Computed values

crystal & system & method & remark & transition level above valence band of amorphous Al2O3 (0/-1) [eV] & transition level above valence band of amorphous Al2O3 (-1/-2) [eV] \\
\hline
interstitial O atom in the vicinity of the a-Al2O3/a-SiO2 interface & at a depth of 0.1 Å in amorphous SiO2 from interface 2, bonded to 1 Al + 1 O for q = +1 and to 3 Al for q = -2 & HISS & one site in one model; a metastable level in HSE06; the same calculation in HSE06 missed its lab check & 2.76 & 1.67 \\